DFT results

[HSE06] MgCd2STe2 (Cm), (010) surface, 4.4 Å film: specific surface energy = 0.24 J m-2
[optB88-vdW] Ag2GeTe3 (Imm2, No. 44), (100) surface plane, 8.9 Å slab (remark: doubtful: it includes the strain energy of another functional's geometry): specific surface energy = 0.33 J m-2
[vdW-DF3-opt1] Cu3In2 (P-3m1, No. 164), (0001) surface plane, 5.4 Å slab (remark: doubtful: it includes the strain energy of another functional's geometry): specific surface energy = 0.90 J m-2
[r²SCAN] Ti2CrIr (Fm-3m, No. 225), (110) surface plane, 8.6 Å slab: specific surface energy = 2.26 J m-2
[SevenNet-l3i5 (machine-learned potential)] AuAg3In (R3m, No. 160), (11-20) surface plane, 10.4 Å slab: specific surface energy = 0.58 J m-2
[MACE-MPA-0 (machine-learned potential)] CaZn3Ga (I4mm, No. 107), (100) surface plane, 4.2 Å slab: specific surface energy = 0.79 J m-2
[SOGGA] Ti2Ta2Zn (Fmmm, No. 69), (001) surface plane, 11.0 Å slab (remark: doubtful: it includes the strain energy of another functional's geometry): specific surface energy = 2.54 J m-2
[WC] LaRhGa (P4/nmm, No. 129), (100) surface plane, 4.3 Å slab (remark: doubtful: it includes the strain energy of another functional's geometry): specific surface energy = 1.21 J m-2
[PBEsol] Nb5Sn (Cmmm, No. 65), (100) surface plane, 9.2 Å slab: specific surface energy = 2.17 J m-2
[PET-OMat-S (machine-learned potential)] Ta2AlO6 (P4_2/mnm, No. 136), (001) surface plane, 8.9 Å slab: specific surface energy = 1.90 J m-2
[HSE06] Pd2Zn5 (P4/mbm, No. 127), (100) surface plane, 8.7 Å slab (remark: doubtful: it includes the strain energy of another functional's geometry): specific surface energy = 1.17 J m-2
[PBEsol] TaRuCo (P6_3/mmc, No. 194), (10-10) surface plane, 10.9 Å slab: specific surface energy = 2.90 J m-2